First-principles data

fragmentation of a free AlH molecule into Al⁺ + H⁻ by inelastic electron scattering
functional: ωB97M-V//ωB97X-D3(BJ)
remark: not checked against measurements
thermochemical threshold energy at 0 K: 8.01 eV

the gas-phase dissociative electron attachment e⁻ + InH2(NHtBu) → InH2 + NHtBu⁻
functional: CCSD(T)//ωB97X-D3(BJ)
remark: not checked against measurements
thermochemical threshold energy at 0 K: 2.31 eV

GeF<sub>3</sub>⁻ formation through loss of neutral NH<sub>2</sub> in DEA to gaseous GeF<sub>3</sub>(NH<sub>2</sub>)
functional: r2SCAN-D4//ωB97X-D3(BJ)
remark: not checked against measurements
thermochemical threshold energy at 0 K: -0.01 eV

the gas-phase dissociative ionization e⁻ + W(vinyl)Cl5 → W(vinyl)Cl4 + Cl⁺ + 2 e⁻
functional: PBE0-D3(BJ)//ωB97X-D3(BJ)
remark: not checked against measurements
thermochemical threshold energy at 0 K: 14.91 eV

gas-phase dissociative ionization e⁻ + SeEtCl → SeCl + C2H5⁺ + 2 e⁻
functional: CCSD(T)//ωB97X-D3(BJ)
remark: not checked against measurements
thermochemical threshold energy at 0 K: 10.70 eV

gas-phase ion-pair dissociation e⁻ + VOCl<sub>2</sub> → VCl<sub>2</sub>⁺ + O⁻ + e⁻
functional: CCSD(T)//ωB97X-D3(BJ)
remark: not checked against measurements; some of this molecule's thresholds have a large triples correction
thermochemical threshold energy at 0 K: 13.76 eV

NH<sub>2</sub>⁻ + Si DEA channel of gaseous Si(NH<sub>2</sub>)
functional: B2GP-PLYP-D3(BJ)//ωB97X-D3(BJ)
remark: not checked against measurements
thermochemical threshold energy at 0 K: 3.69 eV

gas-phase dissociative ionization e⁻ + Htfac → CF3C(OH)CHC(O)CH2 + H⁺ + 2 e⁻, parent molecule: trifluoroacetylacetone (enol)
functional: r2SCAN-D4//ωB97X-D3(BJ)
thermochemical threshold energy at 0 K: 17.45 eV

gas-phase electron-impact dissociative ionization e + SiF<sub>3</sub>(O<sub>2</sub>CH) → SiF<sub>2</sub>(O<sub>2</sub>CH)⁺ + F + 2e
functional: B2GP-PLYP-D3(BJ)//ωB97X-D3(BJ)
remark: not checked against measurements
thermochemical threshold energy at 0 K: 14.03 eV

the gas-phase dissociative ionization e⁻ + GeFBr → GeF + Br⁺ + 2 e⁻
functional: B2GP-PLYP-D3(BJ)//ωB97X-D3(BJ)
remark: not checked against measurements
thermochemical threshold energy at 0 K: 15.27 eV

EI fragmentation RuF(CO)<sub>2</sub> + e⁻ → [CO]⁺ + RuF(CO) + 2e⁻ (gas phase)
functional: PBE0-D3(BJ)//ωB97X-D3(BJ)
remark: not checked against measurements
thermochemical threshold energy at 0 K: 16.35 eV

formation of [InCl<sub>2</sub>]⁻ together with rearranged [OCH<sub>2</sub>CF<sub>3</sub>]⁺ by electron impact on InCl<sub>2</sub>(OCH<sub>2</sub>CF<sub>3</sub>)(g)
functional: B2GP-PLYP-D3(BJ)//ωB97X-D3(BJ)
remark: not checked against measurements
thermochemical threshold energy at 0 K: 7.61 eV

gas-phase dissociative ionization e⁻ + GaMe2(OSiMe3) → GaMe(OSiMe3)⁺ + CH3 + 2 e⁻
functional: r2SCAN-D4//ωB97X-D3(BJ)
remark: not checked against measurements
thermochemical threshold energy at 0 K: 9.31 eV

gas-phase electron-impact dissociative ionization e + SnCl<sub>2</sub>(OH)<sub>2</sub> → SnCl(OH)<sub>2</sub>⁺ + Cl + 2e
functional: PBE0-D3(BJ)//ωB97X-D3(BJ)
remark: not checked against measurements
thermochemical threshold energy at 0 K: 11.89 eV

fragmentation of a free CoI molecule into Co⁺ + I⁻ by inelastic electron scattering
functional: CCSD(T)//ωB97X-D3(BJ)
remark: not checked against measurements
thermochemical threshold energy at 0 K: 7.30 eV

the gas-phase dissociative electron attachment e⁻ + SbF2Br → SbFBr⁻ + F
functional: PBE0-D3(BJ)//ωB97X-D3(BJ)
remark: not checked against measurements; a ground state's spin is unsure
thermochemical threshold energy at 0 K: 2.97 eV